1. HfO2 (Pca21), (100) surface, 5.3 Å film: SevenNet-l3i5+D3(BJ) (machine-learned potential) surface energy σ 1.42 J/m2
2. cubic Ba2TiSnO6 (#225): optB86b-vdW arithmetic mean of the Voigt and Reuss shear moduli 102.3 GPa, polycrystalline Young's modulus (Hill) 253.0 GPa, Poisson's ratio (Voigt–Reuss–Hill average) 0.237, longitudinal wave speed cL in a polycrystal 6.694 km/s, polycrystalline transverse sound velocity 3.931 km/s, θD^el 545.2 K
3. 2H-SnS2 (#164), indium substituting for tin, 1 out of 9: r2SCAN+rVV10 (remark: doubtful: it includes the strain energy of another functional's geometry) substitutional energy 0.82 eV
4. tetragonal HfZr2TiO8 (#82), neutral hafnium vacancy defect, supercell size: 48 atoms: DFT-LDA theoretical largest energy gap near the Fermi level 3.186 eV, theoretical occupied-unoccupied gap 0.000 eV
5. orthorhombic Cs3Rb3Cl3IBr2 (#35), (0 1 0) slab, 8.7 Å thick film: DFT (PBEsol) electron affinity 1.28 eV
6. Sn2Pt2S3Se5 (Pm): rev-vdW-DF2 directionally averaged hole effective mass (harmonic mean) 0.370 m₀
7. orthorhombic HfTa2C3 (#71): DFT (PBE) θD^el 572.9 K
8. ScAgP2S6 (P-31c), sheet, 1 layer: r2SCAN meta-GGA theoretical bandgap 2.25 eV
9. hexagonal CaFCl (#194): r2SCAN meta-GGA (remark: doubtful: it includes the strain energy of another functional's geometry) formation energy -3.44 eV atom⁻¹
10. orthorhombic NbMo5 (#65), (0 1 0) slab, 8.9 Å thick film: DFT (PBE) theoretical bandgap 0.00 eV
11. rhombohedral CaAsTe3 (#148), nanosheet, 3-layer-thick film: HSE06@PBE theoretical bandgap 1.17 eV
12. cubic CuAg3I4 (#215): DFT (PBE) conduction-band effective mass 0.17 m₀